{"formula": "Ba2Sr2Ni8V7MoO32", "sg": "C2, no. 5", "xc": "r²SCAN+U", "density [g/cm³]": 4.95, "energy above competing phases [meV/atom]": 22}
{"formula": "MgRh2Sn2", "sg": "P-3m1", "xc": "HSE06", "density [g/cm³]": 8.44, "energy above competing phases [meV/atom]": 22}
{"formula": "ScMn6Sn6", "sg": "P6/mmm, no. 191", "xc": "r²SCAN", "density [g/cm³]": 7.41, "energy above competing phases [meV/atom]": 3, "states at Fermi level [per eV per atom]": 0.55}
{"formula": "SiS", "sg": "Cmcm, no. 63", "xc": "vdW-DF-cx", "density [g/cm³]": 2.26, "energy above competing phases [meV/atom]": 67, "lab value": "SiS (phase not stated): density 1.853 g/cm³ (288 K)"}
{"formula": "Sc3W2Si4", "sg": "P4_12_12, no. 92", "xc": "r²SCAN", "density [g/cm³]": 6.99, "energy above competing phases [meV/atom]": 16, "cohesive energy [eV/atom]": 5.86, "states at Fermi level [per eV per atom]": 0.55}
{"formula": "Be2SnSiAs4", "sg": "I-4", "xc": "r²SCAN+rVV10", "density [g/cm³]": 4.73, "energy above competing phases [meV/atom]": 14, "cohesive energy [eV/atom]": 3.79}
{"formula": "Th5Si4", "sg": "P6/mmm, no. 191", "xc": "r²SCAN", "density [g/cm³]": 9.46, "energy above competing phases [meV/atom]": 0, "cohesive energy [eV/atom]": 6.07, "states at Fermi level [per eV per atom]": 0.65}
{"formula": "Ac3Cu4Ge4", "sg": "Immm, no. 71", "xc": "r²SCAN", "density [g/cm³]": 8.55, "energy above competing phases [meV/atom]": 90, "cohesive energy [eV/atom]": 4.31, "states at Fermi level [per eV per atom]": 0.26}